Calculated properties

- TaTiWMo (F-43m, #216): WC calculated E_gap 0.0 eV
- Ag2TeCl6 (R-3, #148): HSE06+D3(BJ) frequency of the lowest Γ-point optical mode (negative values denote imaginary frequencies) 17.38 1/cm
- La2SeSF2 (Imm2, #44): DFT-r2SCAN frequency of the highest optical mode at Γ in the computed cell 353.7 1/cm, mixing enthalpy with respect to P-6m2 LaSF and P-6m2 LaSeF 6.563 meV/atom
- RbNa2Sc3Te6 (Cm, #8): DFT-HSE06 mass density 4.564 g/cm³, average distance from each atom to its closest neighbor 3.030 Å, length of lattice vector a 7.356 Å, b lattice parameter 12.74 Å, c-axis length 8.383 Å, cell angle beta (conventional cell) 107.1 deg
- InGa3As3N (Pm, #6): DFT-HSE06 cell volume per atom 21 Å3/atom
- SbAsTeSe2 (Cm, #8): rVV10 (remark: doubtful) hole effective mass mh* harmonically averaged over directions 0.486 m₀
- SrRh3Sn2 (P6mm, #183): PET-OMat-S (machine-learned potential) cell volume per atom 21 Å3/atom
- tetragonal lanthanum orthovanadate (I41/amd, #141): revTPSS (remark: doubtful: it includes the strain energy of another functional's geometry) formation energy per atom -3.0 eV/atom
- Lu2IClBr4 (P1, #1), in the unit cell of In2IClBr4: rVV10 frequency of the lowest Γ-point optical mode (negative values denote imaginary frequencies) 42.87 1/cm
- Rb4H4TeS3 (P1), on the lattice of K4H4TeS3: DFT-r2SCAN static dielectric constant 6
- LiNbO3-type magnesium titanium trioxide: SCAN0 calculated minimum vertical band gap 6.401 eV; vs lab value: MgTiO3 (R-3): band gap = 3.7 eV (298 K)
- YSeI (Pmmn, #59): r2SCAN+rVV10 (remark: doubtful) electron band mass 0.64 m₀
- Ba2OsInO6 (Fm-3m, #225): DFT-HSE06 (remark: not the ground state) magnetic moment per atom 0.3 Bohr magnetons per atom
- CdCu4 (I4/m, #87): AM05 cell volume per atom 13 Å3/atom
- Cs4BeAs2 (R-3m, #166): DFT-PBEsol (remark: doubtful) static dielectric constant 9
- Ga2Al2N3As (P3m1, #156), under 5 GPa: PET-MAD-S 1.6 (machine-learned potential) (remark: without LO-TO splitting) maximum zone-center phonon frequency (no LO-TO splitting) 725 1/cm
- TeSe2 (C2, #5), uniaxially strained by -3% along [010], zero transverse strain: HSE06+D3 (remark: without LO-TO splitting) maximum zone-center phonon frequency (no LO-TO splitting) 239 1/cm
- Mg2SiGeO6 (C2/m, #12): rSCAN formation energy per atom -2.6 eV/atom
- InAl4Sb4As (R3m, #160): TASK hole effective mass mh* harmonically averaged over directions 0.235 m₀
- Zr2RuIn (P4/mmm), at 16 GPa: vdW-DF2 cell volume per atom 19 Å3/atom
- La3YSb4 (Cmmm, #65): DFT-PBEsol frequency of the lowest Γ-point optical mode (negative values denote imaginary frequencies) 58.73 1/cm
- zinc blende cadmium monosulfide (F-43m, #216): r2SCANh calculated minimum vertical band gap 2.115 eV; vs lab value: band gap = 2.42 eV (sphalerite, 298 K)
- orthorhombic ruthenium diboride, +1% equibiaxial strain in (100), other strain components zero: HISS (remark: without LO-TO splitting) maximum zone-center phonon frequency (no LO-TO splitting) 859 1/cm
- Sc7In (Fm-3m): sX-LDA calculated E_gap 0.0 eV